Formula & Space group & Theory & BSE-calculated cross-section σ at the first peak of the nitrogen K-edge NEXAFS spectrum [Mb] \\
\hline
NOCl & P21/m & the Bethe-Salpeter equation for an X-ray absorption spectrum (on r2SCAN's bands) & 15.24 \\